Simulation summary

Compound & System & Functional & Remark & Quadrupole coupling C_Q of ⁶⁷Zn [MHz] \\
\hline
low-density a-InGaZnO₄ model with ρ = 5.24 g·cm⁻³ & Zn atom (bonded to 4 O; 3.08 Å from the defect) at interstitial H (charge +1; as a hydroxyl; nearest metals Zn at 2.6 Å, In at 2.6 Å, In at 2.7 Å, Zn at 2.9 Å and Zn at 3.1 Å) & LAK on r2SCAN geometries & such values missed their lab check; a learned potential made the glass & 20.4 \\